Within DFT (PBEsol), tetragonal AlPtRuTi (P4mm) is found to have a K_0 of 218 GPa.
Within SevenNet-0 (machine-learned potential), trigonal Zn5CdS4Te2 (P3m1) is found to have a K_0 of 55 GPa.
Within MACE-MPA-0 (machine-learned potential), trigonal Cd2Ag2Ba3As4 (P-3m1) is found to have a K_0 of 45 GPa.
Pd2NiRu5 (I4/mmm) was studied in DFT (PBEsol), where its K_0 equals 289 GPa.
tetragonal InAu5Ge (P4/mmm) was studied in DFT (PBEsol), where its K_0 equals 126 GPa.
trigonal SnIn2Pd9 (P-3m1) was studied in PET-OMat-S (machine-learned potential), where its K_0 equals 141 GPa.
Within SevenNet-l3i5 (machine-learned potential), tetragonal ZnPd3Fe2 (P4/mmm) is found to have a K_0 of 240 GPa.
tetragonal Al2CuHf (P4/mmm) was studied in PET-OMat-S (machine-learned potential), where its K_0 equals 112 GPa.